Within GGA-PBEsol, rock salt GaN with Li on 8.33% of the cation sites and Ta on 8.33% of the cation sites (stress-free, one quasi-random Ga40Li4Ta4N48 cell) (remark: the same calculation in r2SCAN+rVV10 missed its lab check) is found to have an energy relative to the wurtzite phase of 506.5 meV per formula unit.
Within HSE06 on r²SCAN+rVV10 geometries, rs-GaN with 12.5 cation% Li and 25 cation% Hf (stress-free, one quasi-random Ga30Hf12Li6N48 cell) (remark: the same calculation in r2SCAN+rVV10 missed its lab check) is found to have an energy relative to the wurtzite phase of 312.2 meV per formula unit.
rs-Al0.75Sc0.25N with 4.17 cation% Mg and 4.17 cation% Zr (stress-free, one quasi-random Al32Sc12Zr2Mg2N48 cell) was studied in GGA-PBEsol (remark: the same calculation in r2SCAN+rVV10 missed its lab check), where its energy relative to the wurtzite phase equals 47.8 meV per formula unit.
Within HSE06 on r²SCAN+rVV10 geometries, rock salt Al0.75Sc0.25N with Si on 4.17% of the cation sites and C on 4.17% of the anion sites (stress-free, one quasi-random Al34Sc12Si2C2N46 cell) (remark: the same calculation in r2SCAN+rVV10 missed its lab check) is found to have an energy relative to the wurtzite phase of 210.2 meV per formula unit.